First-principles data

Q: What does DFT-PBE give for a neutral Zn vacancy (V_Zn) in Mg3ZnO4 [R-3m] (32-atom cell)?
A: The net magnetic moment of the simulation cell (spin only) is 2 μB and the largest single-site spin moment (m_max) is 0.261 μB.

Task: estimate the DFT-r2SCAN result for La substituting for Zr in BaZrO3 [I4/mcm] (1 in 6).
Answer: net magnetic moment of the simulation cell (spin only) 1 μB and largest single-site spin moment (m_max) 0.219 μB

Task: estimate the DFT-PBEsol result for a neutral Sc vacancy in ScInGa2O6 [R3] (40-atom cell).
Answer: net magnetic moment of the simulation cell (spin only) 2.999 μB and largest single-site spin moment (m_max) 0.373 μB

Task: estimate the revPBE result for a Se atom occupying a Br lattice site (Se_Br) (site 2 of 2) in CsBrF4 (caesium tetrafluorobromate) [C2/m] (1 in 4).
Answer: net magnetic moment of the simulation cell (spin only) 1 μB and largest single-site spin moment (m_max) 0.628 μB

Task: estimate the DFT (LDA) result for a Sb atom occupying a Si lattice site (Sb_Si) in SiO2 (silicon dioxide) [Fddd] (1 in 12).
Answer: net magnetic moment of the simulation cell (spin only) 1 μB and largest single-site spin moment (m_max) 0.210 μB

Task: estimate the PBE+D3 result for a neutral P vacancy in Al3PAs2 [P3m1] (under +1.2% of biaxial strain in the (0001) plane ({111} on the underlying cubic axes), 24-atom cell) (remark: doubtful: the moment doesn't fit the electron count, so bands are partly filled on this k-mesh).
Answer: net magnetic moment of the simulation cell (spin only) 0.777 μB and largest single-site spin moment (m_max) 0.152 μB

Task: estimate the PBE+D3 result for Pb substituting for Al in In3AlO6 [R3] (1 in 4) (remark: doubtful).
Answer: net magnetic moment of the simulation cell (spin only) 0.481 μB and largest single-site spin moment (m_max) 0.221 μB

Q: What does TPSS give for a Cu atom occupying a Zn lattice site (Cu_Zn) (site 1 of 2) in MgCdZn2O4 [Pm] (25% Cu)?
A: The net magnetic moment of the simulation cell (spin only) is 1 μB and the largest single-site spin moment (m_max) is 0.597 μB.

Q: What does DFT-PBEsol give for a N atom occupying an O lattice site (N_O) (4-fold site) in Hf2ZrTiO8 [P-42m] (1 in 16)?
A: The net magnetic moment of the simulation cell (spin only) is 1 μB and the largest single-site spin moment (m_max) is 0.180 μB.

Q: What does DFT-PBE give for a neutral O vacancy (V_O) in MnO (manganese monoxide) [R-3m] (28-atom cell)?
A: The net magnetic moment of the simulation cell (spin only) is 0.000 μB and the largest single-site spin moment (m_max) is 4.328 μB.

Task: estimate the DFT-PBE result for a neutral Mo vacancy (V_Mo) (site 3 of 3) in WMo3S8 [Pmm2] (24-atom cell) (remark: doubtful: the moment doesn't fit the electron count, so bands are partly filled on this k-mesh).
Answer: net magnetic moment of the simulation cell (spin only) 1.816 μB and largest single-site spin moment (m_max) 0.236 μB

Task: estimate the HSE03 result for a neutral P vacancy (next to 3 Al and 1 In) in In2GaAlP4 [P3m1] (32-atom cell) (remark: doubtful).
Answer: net magnetic moment of the simulation cell (spin only) 0.500 μB and largest single-site spin moment (m_max) 0.036 μB

Task: estimate the DFT-PBEsol result for a N atom occupying an O lattice site (N_O) (next to 4 Mg and 2 Zn) in MgZnO2 [P4/mmm] (1 in 16) (remark: doubtful: the moment doesn't fit the electron count, so bands are partly filled on this k-mesh).
Answer: net magnetic moment of the simulation cell (spin only) 0.614 μB and largest single-site spin moment (m_max) 0.137 μB

Task: estimate the r2SCAN+rVV10 result for a neutral F vacancy (V_F) in α-quartz beryllium fluoride [P3121] (27-atom cell).
Answer: net magnetic moment of the simulation cell (spin only) 1 μB and largest single-site spin moment (m_max) 0.049 μB

Q: What does DFT-PBE give for O substituting for N (site 2 of 4) in Ge3N4 [P31c] (1 in 16) (remark: doubtful)?
A: The net magnetic moment of the simulation cell (spin only) is 0.184 μB and the largest single-site spin moment (m_max) is 0.013 μB.

Q: What does DFT-PBEsol give for an As atom occupying a S lattice site (As_S) (site 1 of 4) in Cd2Zn3S4Se [R3m] (6.25% As) (remark: doubtful: the moment doesn't fit the electron count, so bands are partly filled on this k-mesh)?
A: The net magnetic moment of the simulation cell (spin only) is 0.556 μB and the largest single-site spin moment (m_max) is 0.128 μB.